Computed values

formula  space group  system  method  result
B2 CoFe  Pm-3m  under uniaxial strain of +2% in the [111] direction  EAM (force field)  E_strained − E_unstrained 4.088 meV per atom; applied uniaxial stress (σ > 0 for tension) 5.549 GPa
Zn5SSe2Te2  Imm2  -  r2SCAN  me* 0.13 m₀